Computed values

Formula	Symmetry	System	Functional	Remark	Result
trigonal Cd2SrAs2	P-3m1, #164	-	SCAN0	-	theoretical bandgap 1.8 eV
CoVO4	Cmcm	Se substituting for O (2-fold site), 1 in 24	r²SCANh	-	theoretical largest Eg near the Fermi energy 1.392 eV; theoretical energy of the lowest unoccupied state relative to the highest occupied state 1.392 eV
rhombohedral Sn3In3Se8	R-3m, #166	substitutional Cl impurity at the Se site (next to 1 In and 3 Sn), substituted fraction x = 1/16	LDA	-	density of electronic states g(E) within roughly 0.4 eV on either side of the Fermi level 0.279 states/eV per atom
orthorhombic ordered BaSe0.8Te0.2	Immm, #71	-	HSE06	-	theoretical minimum direct energy gap 2.668 eV
(10-11) rhombohedral RbBS2 surface	R-3c, #167	slab thickness = 11.2 Å	HSE06	-	theoretical minimum direct energy gap 3.522 eV
Ca3LaAl8	R3m	-	GGA-PBEsol	-	density of electronic states g(E) within roughly 0.4 eV on either side of the Fermi level 0.529 states/eV per atom
orthorhombic ordered Mg0.5Cd0.5Te	Pmc21, #26	substitutional Bi impurity at the Mg site, substituted fraction x = 1/8	WC	-	theoretical largest Eg near the Fermi energy 1.166 eV; theoretical energy of the lowest unoccupied state relative to the highest occupied state 0.102 eV
BaV2P2	I4/mmm	Mo substituting for V, 1 in 10	r²SCAN	-	energy of substitution 0.4 eV
triclinic InNH5OF4	P-1, #2	neutral H-site vacancy (site 2 of 5), 24 atoms per supercell	mBJ	-	total spin magnetic moment of the cell 1 μB; largest atomic spin magnetic moment 0.816 μB
CeRuSn	C2/m	(001) surface, 9.6 Å film	r²SCAN	-	work function φ 4.1 eV
monoclinic ordered GeSe0.25Te0.5S0.25	Cm, #8	-	HSE06	doubtful: it includes the strain energy of another functional's geometry	mixing energy relative to Ge4SeTe3 and Ge4SeS3 in the Pm structure -12.73 meV/atom
rhombohedral Ni3VZr2	R-3m, #166	neutral Ni-on-vanadium antisite, 24-atom cell, chemical potentials of the pure elements	MS1	doubtful: it includes the strain energy of another functional's geometry	ΔEf -0.8 eV
FeNiGe	P63/mmc	(10-10) surface, 10.4 Å film	r²SCAN	not the ground state	density of electronic states g(E) within roughly 0.2 eV on either side of the Fermi level 0.667 states/eV per atom; spin polarization P close to the Fermi level -47.19 %; largest atomic spin magnetic moment 2.960 μB
triclinic Pt5CaSb	P-1, #2	neutral Ca-on-Pt antisite (12-fold site), 42 atoms per supercell	GGA-PBEsol	-	mean radial displacement of the defect's first coordination shell (positive outward) 0.088 angstrom; largest host-atom relaxation distance 0.268 angstrom
monoclinic NbLaO4	-	substitutional Re impurity at the Nb site, substituted fraction x = 1/4	HSE06	doubtful: the result may have an error that comes from the set-up or the analysis	largest atomic spin magnetic moment 1.004 μB
(010) monoclinic Bi2Sr2O2Te3 surface	C2/m, #12	slab thickness = 4.2 Å	GGA-PBEsol	-	ionization potential (IP) 4.9 eV